Sc2Ru2Al (Immm)
functional: r²SCAN
ρλ along the worst axis: 16.7 ×10⁻¹⁶ Ω m²

orthorhombic Mn3NiRh4 (Pmmm)
functional: r²SCAN
ρλ along the worst axis: 10.8 ×10⁻¹⁶ Ω m²
charge-current spin polarization P_j: -6 %